Computed values

Q: What does HISS give for a nitrogen-for-oxygen substitution (N(O)) in anatase TiO2 [I4_1/amd] (total magnetic moment 0 μB for q = +5 and 1 μB for q = +4) (remark: it has rearranged away from the named sites; one charge is never the lowest (negative U); an unsure charge correction; this method missed its lab check)?
A: The transition level ε(+5/+4) measured from the VBM is 2.69 eV and the transition level ε(+5/+4) measured down from the CBM is 1.78 eV.

Q: What does PBEsol on r²SCAN+rVV10 geometries give for substitutional lanthanum at the Hf site in the 180° polarization domain wall lying on (010) in Pca2_1 HfO2 (tetragonal pattern preserved, polar layers aligned, ε = +1% biaxial ⊥ polar axis, q = -1, site (0, 0, 0) in the non-polar parent cell, 53 Å² of wall per defect) (remark: not checked against measurements; uncorrected for its images' field, which can attract the wall)?
A: The defect–wall interaction energy, with attraction counted as positive is 0.221 eV and the abs(ΔE) between the two domains is 0.000 eV.

Task: estimate the LAK on r²SCAN geometries result for an O atom (bonded to 4 In; 2.66 Å from the defect) at an O vacancy (charge 0; the missing O was bonded to 4 In; nearest metals In at 1.8 Å, In at 1.9 Å, In at 2.2 Å, In at 2.9 Å and In at 3.5 Å) in In2O3 with an amorphous structure (remark: such values missed their lab check; a learned potential made the glass; it may ionize in a larger cell; the sign means little, as η is near 1).
Answer: ¹⁷O quadrupolar coupling constant C_Q 2.19 MHz

Q: What does HSE06 ΔSCF give for a Ga atom (bonded to 1 O at 1.87 Å and 3 N at 1.92 to 2.07 Å; 2.8 Å from the defect's centre; 1.6 Å into the GaN from the interface) at an N vacancy with added 2 H (charge 0; spin moment 1 μB; 0.3 Å into the amorphous SiO2 from the interface) in a stack of SiO2 on (1-100) GaN (remark: atoms' shifts narrowly missed their lab check; one small model of the interface; the mean of any spin-split line; atoms move off their sites; a lower structure may be missing)?
A: The Ga 2p core-level shift (CLS) from the mean binding energy inside the GaN in the absence of the defect is 0.60 eV.